Computed values

formula & space group & system & method & result \\
\hline
Fe2AuAl3 & P4/mmm, #123 & (101)-oriented surface, Al-terminated, with AuAl beneath and, on the other side, Fe-terminated, with Fe beneath & DFT (r2SCAN) & mean surface energy 1.63 J/m²; mean tensile surface stress averaged over directions 2.5 N/m \\
Zr4CuP & P4/mcc, #124 & (100)-oriented surface, Cu-terminated, with Zr beneath and, on the other side, Zr-terminated, with Zr and P beneath & DFT (r2SCAN) & mean surface energy 1.97 J/m²; mean tensile surface stress averaged over directions 1.9 N/m \\
NdP5 & P21/m & (110) surface, ending in P over P and P and, on the other side, ending in NdP over P & DFT (r2SCAN) & mean surface energy 0.73 J/m²; filled surface states above valence top 0.21 eV; mean tensile surface stress averaged over directions -0.3 N/m \\
AgCuIn2Te2Se2 & C2, #5 & (20-1)-oriented surface, Se-terminated, with AgIn beneath and, on the other side, CuInTe2-terminated, with Se beneath & r2SCAN+rVV10 & mean surface energy 0.42 J/m²; mean tensile surface stress averaged over directions 0.4 N/m \\
Sr2MnTe2F2 & P-4m2 & (201) surface, ending in Sr over half a plane of F and Te and, on the other side, ending in Mn over Te, Sr, half a plane of F and Te & DFT (r2SCAN) & mean surface energy 0.66 J/m²; empty surface states below conduction bottom 0.64 eV; mean tensile surface stress averaged over directions -0.2 N/m \\
Ag2CuAsO4 & P1, #1 & (010)-oriented surface, terminated by a half-occupied layer of Ag, with AgO beneath and, on the other side, terminated by a half-occupied layer of Ag, with CuO beneath & DFT (r2SCAN) & mean surface energy 0.51 J/m²; mean tensile surface stress averaged over directions -0.8 N/m \\
Ca2Bi2O7 & Imma, #74 & (121)-oriented surface, O-terminated, with O and 2 O beneath and, on the other side, O-terminated, with O and Ca3BiO2 beneath & DFT (r2SCAN) & mean surface energy 0.87 J/m²; mean tensile surface stress averaged over directions 0.8 N/m \\
Fe2PdAl3 & P4/mmm, #123 & (001)-oriented surface, Pd-terminated, with Al beneath and, on the other side, Al-terminated, with Fe, Al and Fe beneath & DFT (r2SCAN) & mean surface energy 1.86 J/m²; mean tensile surface stress averaged over directions 1.4 N/m \\
La2YB10O19 & C2 & (001) surface, ending in O over O and LaBO2 and, on the other side, ending in O over LaBO2 & DFT (r2SCAN) & mean surface energy 0.60 J/m²; mean tensile surface stress averaged over directions 2.7 N/m \\
SrCa6Ag2 & C2/m, #12 & (001)-oriented surface, Sr-terminated, with Ca beneath and, on the other side, Ca-terminated, with Ca and Ag beneath & DFT (r2SCAN) & mean surface energy 0.50 J/m²; mean tensile surface stress averaged over directions 0.3 N/m \\
V4OF11 & P1 & (010) surface, ending in 2 F over V2F2 and, on the other side, ending in 2 F over V2OF & r2SCAN+U & mean surface energy 0.91 J/m²; filled surface states above valence top 0.47 eV; mean tensile surface stress averaged over directions 0.1 N/m \\
Sc5AsTe5 & C2/m, #12 & (001)-oriented surface, Te-terminated, with Sc and Te beneath and, on the other side, Te-terminated, with Te and Sc beneath & r2SCAN+rVV10 & mean surface energy 0.74 J/m²; mean tensile surface stress averaged over directions 0.7 N/m \\
Ca2YAu3 & Cmmm, #65 & (130)-oriented surface, Au-terminated, with Au and Ca2Y beneath and, on the other side, Au-terminated, with Ca2Y beneath & DFT (r2SCAN) & mean surface energy 1.00 J/m²; mean tensile surface stress averaged over directions 0.1 N/m \\
MgCd2ZnTe4 & I-4, #82 & (001)-oriented surface, terminated by a half-occupied layer of CdZn, with 2 Te beneath & r2SCAN+rVV10 & mean surface energy 0.67 J/m²; filled surface states above valence top 0.41 eV; empty surface states below conduction bottom 0.15 eV; mean tensile surface stress averaged over directions 0.1 N/m \\
YMgNi4 & F-43m, #216 & (111)-oriented surface, terminated by a half-occupied layer of Ni, with Y beneath and, on the other side, terminated by a half-occupied layer of Ni, with Mg beneath & DFT (r2SCAN) & mean surface energy 1.92 J/m²; mean tensile surface stress averaged over directions 2.5 N/m \\
Ti2Cu3 & I4/mmm, #139 & (101)-oriented surface, terminated by a half-occupied layer of Cu, with Cu and Cu beneath and, on the other side, terminated by a half-occupied layer of Cu, with Ti beneath & DFT (r2SCAN) & mean surface energy 2.18 J/m²; mean tensile surface stress averaged over directions 2.1 N/m \\
CaPd3V4O12 & Im-3, #204 & (110)-oriented surface, terminated by 2 O, with O beneath & DFT (r2SCAN) & mean surface energy 0.95 J/m²; mean tensile surface stress averaged over directions 0.8 N/m \\
TaMnRuRh & F-43m, #216 & (111)-oriented surface, Mn-terminated, with Ru beneath and, on the other side, Rh-terminated, with Ta beneath & DFT (r2SCAN) & mean surface energy 2.75 J/m²; mean tensile surface stress averaged over directions 2.8 N/m \\
Sr6Pt(CN2)2N3 & P21212 & (110) surface, ending in Sr over N, Sr, N and 2 N and, on the other side, ending in 2 Sr over N, C, Sr, N, 2 N, N, Sr, C, N, 2 Sr, Sr, N, Sr, N and N & DFT (r2SCAN) & mean surface energy 0.76 J/m²; mean tensile surface stress averaged over directions 0.3 N/m \\
Ca3TaO6 & R-3, #148 & (10-11)-oriented surface, CaO2-terminated, with Ta beneath and, on the other side, O-terminated, with Ca beneath & DFT (r2SCAN) & mean surface energy 0.81 J/m²; mean tensile surface stress averaged over directions 0.0 N/m \\
ordered Zr0.5Ti1.5Cu & P4mm, #99 & (101)-oriented surface, terminated by a half-occupied layer of Cu, with Cu and ZrTi beneath and, on the other side, terminated by a half-occupied layer of Cu, with 2 Ti beneath & DFT (r2SCAN) & mean surface energy 2.21 J/m²; mean tensile surface stress averaged over directions 2.1 N/m \\
Sr8RhSi2O14 & C2, #5 & (001)-oriented surface, SrO-terminated, with O beneath & DFT (r2SCAN) & mean surface energy 1.35 J/m²; empty surface states below conduction bottom 0.34 eV; mean tensile surface stress averaged over directions 0.0 N/m \\
Ti2VIr & Ama2, #40 & (011)-oriented surface, terminated by a half-occupied layer of Ti, with TiVIr beneath and, on the other side, terminated by a half-occupied layer of Ti, with Ti2Ir beneath & DFT (r2SCAN) & mean surface energy 2.55 J/m²; mean tensile surface stress averaged over directions 1.3 N/m \\
ordered Mg0.5Cd0.5Te & Cm, #8 & (11-3)-oriented surface, MgCdTe2-terminated, with MgCdTe2 beneath & r2SCAN+rVV10 & mean surface energy 0.42 J/m²; mean tensile surface stress averaged over directions 0.3 N/m \\
Nb6Ni16Si7 & Fm-3m & (100) surface, ending in 4 Si over Nb and, on the other side, ending in Nb over 4 Ni & DFT (r2SCAN) & mean surface energy 2.85 J/m²; mean tensile surface stress averaged over directions 1.7 N/m \\
Na2UTeO7 & Ama2 & (011) surface, ending in half a plane of O over 2 O and, on the other side, ending in half a plane of O over O & DFT (r2SCAN) & mean surface energy 1.03 J/m²; mean tensile surface stress averaged over directions 0.0 N/m \\
Ca2MnAlO5 & Ima2, #46 & (100)-oriented surface, O-terminated, with Mn beneath and, on the other side, Ca-terminated, with O beneath & DFT (r2SCAN) & mean surface energy 1.73 J/m²; mean tensile surface stress averaged over directions 1.5 N/m \\
pyrite-type PdSb2 & - & (111)-oriented surface, terminated by a half-occupied layer of Sb, with 3 Sb beneath and, on the other side, terminated by a half-occupied layer of Sb, with Sb beneath & DFT (r2SCAN) & mean surface energy 0.85 J/m²; mean tensile surface stress averaged over directions 0.6 N/m \\
Sr2MnReO6 double perovskite & - & (001)-oriented surface, Sr2O2-terminated, with 2 O beneath and, on the other side, terminated by 2 O, with MnRe beneath & DFT (r2SCAN) & mean surface energy 1.10 J/m²; mean tensile surface stress averaged over directions 0.8 N/m \\
Sc3Si5 & Fdd2 & (031) surface, ending in half a plane of Si over 2 Si & DFT (r2SCAN) & mean surface energy 1.13 J/m²; mean tensile surface stress averaged over directions 1.0 N/m \\
Sc2RhCuGa4 & Amm2 & (100) surface, ending in ScCu over Ga and, on the other side, ending in Ga over Ga and ScRh & DFT (r2SCAN) & mean surface energy 1.65 J/m²; mean tensile surface stress averaged over directions 0.6 N/m \\
ordered VW0.25Mo0.75 & Pmmm, #47 & (010)-oriented surface, V2Mo2-terminated, with V2WMo beneath and, on the other side, V2WMo-terminated, with V2Mo2 beneath & DFT (r2SCAN) & mean surface energy 2.96 J/m²; mean tensile surface stress averaged over directions 4.1 N/m \\